TiSn3S6Se2 (R-3m), antimony replacing selenium, substitution level 1/4
functional: HSE06
computed largest energy gap near the Fermi level: 0.497 eV
computed energy gap between occupied and unoccupied states: 0.000 eV

Ti2Fe2IrRhAl2 (P-4m2), neutral iridium-on-aluminum antisite, cell size N_atoms = 32
functional: r²SCAN
remark: doubtful: the moment doesn't fit the electron count, so bands are partly filled on this k-mesh
net magnetic moment of the simulation cell (spin only): 2.87 μ_B
maximum spin magnetic moment on a single atom: 1.534 μ_B

Ga2AlSb3 (P63mc), neutral missing antimony atom (next to 3 Al and 1 Ga), cell size N_atoms = 36
functional: r2SCAN0
remark: doubtful
net magnetic moment of the simulation cell (spin only): 1 μ_B

Y3VPd12 (P4/mmm), neutral B interstitial, 32-atom cell
functional: r²SCAN
maximum host-atom displacement: 0.107 Å

Ru4IrNiAl4 (P4mm), neutral Ir vacancy, 40-atom cell
functional: PBEsol
DOS within ~0.4 eV of E_F: 0.797 states/eV per atom

(111)-oriented AuCu3-type YbSn3 surface, film thickness 8.0 Å
functional: r²SCAN
mean nearest-neighbour distance: 3.183 Å
geometric slab thickness excluding atomic radii: 5.409 Å
closest atom–atom distance: 3.118 Å

(11-20)-oriented TiNb3C2P2 surface (P3m1), film thickness 6.5 Å
functional: PBEsol
DOS within ~0.2 eV of E_F: 0.598 states/eV per atom

CoAuIn (P3m1), (11-20) surface, 4.4 Å film
functional: PBEsol
electron work function: 4.48 eV